DFT results

LAK gives TiNbAlC (space group P-3m1) an average DOS within approximately ±0.2 eV of the Fermi level of 0.285 states/eV per atom.
DFT-PBE predicts that a sheet of SnSTe (on the lattice of MoSTe) has an average DOS within approximately ±0.2 eV of the Fermi level of 0.897 states/eV per atom.
DFT-PBEsol predicts that FeCoPdIr (space group Pmmm) has an average DOS within approximately ±0.2 eV of the Fermi level of 1.127 states/eV per atom, an avg. Fermi velocity vF of 3.034 10⁵ m/s, a spin polarization near the Fermi level of 6.84 % and a highest spin moment of any atom of 2.724 μB.
DFT (LDA) predicts that PdNb2S6 (space group C2/m) has an average DOS within approximately ±0.2 eV of the Fermi level of 0.163 states/eV per atom.
r2SCAN+rVV10 predicts that rock-salt scandium monobismuthide has an average DOS within approximately ±0.2 eV of the Fermi level of 0.158 states/eV per atom and an avg. Fermi velocity vF of 6.410 10⁵ m/s.
DFT-PBE predicts that B11 TiAg (space group P4/nmm) (+0.75% biaxial strain in the (001) plane) has an average DOS within approximately ±0.2 eV of the Fermi level of 0.464 states/eV per atom, an E_strain of 0.685 meV/atom and an average in-plane stress (tensile positive) of 1.031 GPa.
revPBE gives Ag3Co3Sn2 (space group P4mm) an average DOS within approximately ±0.2 eV of the Fermi level of 1.115 states/eV per atom, a spin polarization near the Fermi level of -66.75 % and a highest spin moment of any atom of 1.668 μB.
DFT-PBEsol predicts that PbSn (space group R-3m) has an average DOS within approximately ±0.2 eV of the Fermi level of 0.541 states/eV per atom and an avg. Fermi velocity vF of 12.66 10⁵ m/s.
DFT-PBE predicts that MoGeSi (space group P4/mmm) has an average DOS within approximately ±0.2 eV of the Fermi level of 0.140 states/eV per atom.
DFT-PBE gives simple cubic elemental bismuth an average DOS within approximately ±0.2 eV of the Fermi level of 0.578 states/eV per atom.
optB88-vdW predicts that SnSSe (space group R3m) has an average DOS within approximately ±0.2 eV of the Fermi level of 0.409 states/eV per atom, an avg. Fermi velocity vF of 5.441 10⁵ m/s, a second-order elastic constant C11 of 84.72 GPa, a second-order elastic constant C12 of 37.29 GPa, a second-order elastic constant C13 of 31.13 GPa and a second-order elastic constant C33 of 73.35 GPa.
DFT-PBE gives MgCu2-type ScNi2 an average DOS within approximately ±0.2 eV of the Fermi level of 0.776 states/eV per atom.
LAK gives PbSnNb2O6 (space group P4/mmm) ((100)-plane biaxial strain: +1.6%) an average DOS within approximately ±0.2 eV of the Fermi level of 0.425 states/eV per atom.
DFT-PBEsol gives HfTiSi2 (space group P21/m) (-2.4% [001] uniaxial strain, lateral dimensions fixed) an average DOS within approximately ±0.2 eV of the Fermi level of 0.263 states/eV per atom, an E_strain of 7.300 meV/atom and a stress along the uniaxial loading direction (positive for tension) of -6.225 GPa.
DFT-PBEsol predicts that tungsten hemiboride (W2B) (space group I4/mcm) has an average DOS within approximately ±0.2 eV of the Fermi level of 0.574 states/eV per atom.
DFT (r2SCAN) predicts that LaAu (space group Cmcm) (+4.5% shear strain between [100] and [001]) has an average DOS within approximately ±0.2 eV of the Fermi level of 0.674 states/eV per atom, an avg. Fermi velocity vF of 4.782 10⁵ m/s, an E_strain of 4.393 meV/atom and a shear stress of 1.215 GPa.
SCAN gives Pd3AgAuIn (space group P3m1) an average DOS within approximately ±0.2 eV of the Fermi level of 0.344 states/eV per atom.
optB88-vdW gives Sr2TiTaO6 (space group P4/mmm) an average DOS within approximately ±0.2 eV of the Fermi level of 0.202 states/eV per atom.
WC predicts that a 2D sheet of TaMoS4 (biaxial in-plane strain ε = +0.8%) has an average DOS within approximately ±0.2 eV of the Fermi level of 0.417 states/eV per atom.
DFT-PBE gives Ru3Sb4 (space group C2/m) (+2.25% strain applied along the [010] axis) an average DOS within approximately ±0.2 eV of the Fermi level of 0.585 states/eV per atom.
optB88-vdW gives NbMoSe2Te2 (space group P-6m2) ((0001)-plane biaxial strain: -1%) an average DOS within approximately ±0.2 eV of the Fermi level of 0.651 states/eV per atom, an E_strain of 2.434 meV/atom and an average in-plane stress (tensile positive) of -1.575 GPa.
TPSS gives KIn2CAs (space group P4mm) (remark: doubtful) an average DOS within approximately ±0.2 eV of the Fermi level of 0.128 states/eV per atom.
DFT (LDA) predicts that HfZrSe4 (space group Cmmm) (constrained to the HfTiSe4 lattice) has an average DOS within approximately ±0.2 eV of the Fermi level of 0.124 states/eV per atom.
DFT-PBEsol predicts that TiMoRu2 (space group P4/mmm) has an average DOS within approximately ±0.2 eV of the Fermi level of 0.731 states/eV per atom, an avg. Fermi velocity vF of 4.541 10⁵ m/s, a Voigt–Reuss–Hill shear modulus of 108.2 GPa, an E_VRH of 286.1 GPa, a second-order elastic constant C11 of 443.4 GPa and a second-order elastic constant C12 of 142.7 GPa.